Rb2MnP2O7 [Cm, #8] was studied in r2SCAN+U, where its average volume per atom equals 18.3 Å^3/atom.
Within r2SCAN+rVV10, PtGe2I6 [Fdd2, #43] is found to have a ρ of 4.59 g/cm^3, a decomposition energy (negative if stable) of 229 meV per atom and a cohesive energy of 2.64 eV atom⁻¹.
Within r2SCAN+rVV10, Cs5FeO4 [Cmc21, #36] is found to have a computed min. direct gap of 1.18 eV.
BaNiAs2 [Cmcm, #63] was studied in DFT-r2SCAN, where its computed band gap E_g equals 0.00 eV.
Mn7PoO12 [Im-3, #204] was studied in DFT-r2SCAN, where its ρ equals 6.28 g/cm^3, its decomposition energy (negative if stable) equals 100 meV per atom, its cohesive energy equals 4.79 eV atom⁻¹ and its density of states at the Fermi level equals 0.14 per eV per atom.
Within DFT-r2SCAN, Li2CuGe [P4/nmm, #129] is found to have a magnetic moment per atom of 0.00 Bohr magnetons per atom.
Within r2SCAN+rVV10, Rb2TaCl4F2 [C2/m] is found to have a current spin polarization along the optimal direction of 0.0 %, a maximal altermagnetic spin-splitting energy of 0.00 eV and a mean altermagnetic spin-splitting energy ⟨ΔE⟩ of 0.000 eV.
Within DFT-r2SCAN, CuInCl4 [P-42c, #112] is found to have an average volume per atom of 26.7 Å^3/atom.
Within DFT-HSE06, Mn2OSe [P4/mmm] is found to have a computed min. direct gap of 2.33 eV.
Within r2SCAN+rVV10, lutetium tellurate (Lu2TeO6) [P21212, #18] is found to have an E_f of -2.79 eV atom⁻¹.
MnCoNiSb [F-43m, #216] was studied in DFT-PBE, where its computed band gap E_g equals 0.00 eV.
GdMoC2 [Pnma, #62] was studied in DFT-r2SCAN, where its ρ equals 8.67 g/cm^3, its decomposition energy (negative if stable) equals 26 meV per atom, its cohesive energy equals 6.52 eV atom⁻¹ and its density of states at the Fermi level equals 0.32 per eV per atom.